{"formula": "thermal ALD recipe for PtSi (pulse order: Pt(CH₃)₂(CO)₂, SiH₂Cl₂) on PtSi(011) with Si surface termination (b < a < c cell)", "case": "doses: 10 Pa for 2 s then 100 Pa for 10 s, with 5 s purges", "xc": "a mean-field microkinetic model on r2SCAN+rVV10//rev-vdW-DF2 (worse than guessing on published processes)", "remark": "this model missed its lab check; growth from the precursor alone may be false; the model has no sink for the precursor's carbon, so any that stays limits growth; saturation is unsure, as dense layers rebuild the surface; no growth of PtSi, with solid C favoured; that may be false, as this functional puts deposition too far uphill", "net areal density of Pt atoms added per cycle at 200 °C [atoms/nm²]": 0.00, "net areal density of Si atoms added per cycle at 200 °C [atoms/nm²]": 0.00}